Simulation summary

AsBa2CuP [Pmmn, #59]
functional: r2SCAN+rVV10
electronic density of states at the Fermi level N(E_F): 0.32 per eV per atom